Simulation summary

## Ti₃Zn₂O₈ in P4₃32
hybrid DFT (HSE06) results
calculated least direct gap: 4.42 eV

## dolomite (CaMgC₂O₆)
hybrid DFT (HSE06) results
calculated least direct gap: 7.69 eV

## ordered CuIn₀.₅Al₀.₅SeS in P1
hybrid DFT (HSE06) results
calculated least direct gap: 1.73 eV
calculated band gap with spin-orbit coupling: 1.71 eV

## Th₃AsN₃ in R3̄
hybrid DFT (HSE06) results
calculated least direct gap: 1.12 eV
density: 8.95 g/cm³
energy above competing phases: -4 meV/atom

## Mg₂Tl₂S₅ in P3̄m1
hybrid DFT (HSE06) results
calculated least direct gap: 1.49 eV

## Mn₂SiS₄ olivine
hybrid DFT (HSE06) results
calculated least direct gap: 2.47 eV

## LaP₇ in P2₁/c
hybrid DFT (HSE06) results
calculated least direct gap: 1.56 eV

## Sr2GaTaO6 in I4/m
hybrid DFT (HSE06) results
calculated least direct gap: 5.74 eV
density: 7.08 g/cm³
energy above competing phases: -16 meV/atom